Calculated properties

mBJ predicts that Ca6Se3TeS2 (C2/m) has a harmonic mean of the directional hole effective masses of 0.560 m₀.

HISS gives BaPbWO6 (P312) (at p = 2 GPa) a theoretical Eg (direct) of 3.359 eV.

Stillinger-Weber (force field) predicts that HgZn3SeTe3 (P3m1) has a C44 of 20.01 GPa, a ν_VRH of 0.336, a longitudinal wave speed cL in a polycrystal of 3.569 km/s, a polycrystalline shear wave velocity of 1.774 km/s and a Debye characteristic temperature from elastic data of 195.1 K.

DFT-r2SCAN predicts that Hf2Sn (Cmmm) has a cell parameter a of 4.473 angstrom, a lattice constant b of 14.16 angstrom, a c of 4.074 angstrom, a theoretical density of 12.24 g/cc, an avg. NN distance rNN of 3.015 angstrom and a d_min(Hf–first shell) of 2.999 angstrom.

DFT-HSE06 predicts that Ta2Ni3Ir (R-3m) has a C44 of 114.6 GPa, a ν_VRH of 0.319, a longitudinal wave speed cL in a polycrystal of 5.193 km/s, a polycrystalline shear wave velocity of 2.676 km/s and a Debye characteristic temperature from elastic data of 375.6 K.

DFT-HSE06 predicts that Cs2NaAlBr5F (I4mm) has a theoretical energy band gap of 4.04 eV.

r2SCAN+D3(BJ) predicts that Sn3Ge2Pb (I-4m2) has a formation enthalpy of 0.11 eV atom⁻¹.

MACE-MPA-0 (machine-learned potential) gives MgLaNi2P2 (P-3m1) ((11-20)-plane biaxial strain: -1%) a strain energy per atom of 1.741 meV/atom and an average in-plane stress (tensile positive) of -1.719 GPa.

PET-OMAD-S+D3(BJ) (machine-learned potential) predicts that MgLa2HfO6 (R-3) has a GH of 72.48 GPa, a Young's modulus (Voigt–Reuss–Hill average) of 185.6 GPa, a C11 of 253.9 GPa, a C12 of 117.0 GPa, a C13 of 73.85 GPa and a C33 of 237.4 GPa.

DFT-PBEsol predicts that ordered Mg0.8Zn0.2S (R3m) has a lowest optical-branch frequency at the BZ center (negative for an imaginary mode) of 43.40 cm^-1, a mean electronic dielectric constant ε∞ of 4.507, a direction-averaged n(0) of 2.123 and a signed birefringence (nε − nω) of -0.029.

DFT-PBEsol predicts that cadmium metaborate (Cccm) has a lowest optical-branch frequency at the BZ center (negative for an imaginary mode) of 43.17 cm^-1, a mean electronic dielectric constant ε∞ of 3.534 and a direction-averaged n(0) of 1.880.

DFT-PBEsol predicts that FrCs3Br4 (Cmmm) (remark: doubtful) has a harmonic mean of the directional hole effective masses of 1.522 m₀.

DFT-PBEsol predicts that V2MoAu (P4/nmm) has a theoretical energy band gap of 0.00 eV.

DFT-r2SCAN gives Ni2In3 (P-3m1) (uniaxial ε_[11-20] = +1.6%, ε⊥ = 0) an avg. NN distance rNN of 2.628 angstrom, a d_min(Ni–first shell) of 2.624 angstrom and a largest Ni–ligand distance in the first coordination shell of 2.969 angstrom.

PET-OMat-S (machine-learned potential) gives lead metavanadate (C2/m) (remark: without LO-TO splitting) a highest Γ-point phonon frequency of 926 cm^-1.

DFT (LDA) gives ZrHfNbN3 (P3m1) (-0.75% biaxial strain in the (0001) plane) a volume of 10.9 Å³ per atom.